[r²SCAN] PmMg₃Bi₃ in P6₃/mmc, no. 194 (remark: 4f levels left out): calculated band-gap energy = 0.40 eV
[r²SCAN] Yb₂LuNbO₆ in R3, no. 146: calculated band-gap energy = 0.51 eV
[r²SCAN] Si₃ON₃H in Cc, no. 9: calculated band-gap energy = 6.09 eV
[r²SCAN] Hf₅Ge₃ in P6₃/mcm, no. 193: calculated band-gap energy = 0.00 eV; vs lab value: band gap = 0 eV (metallic, no gap)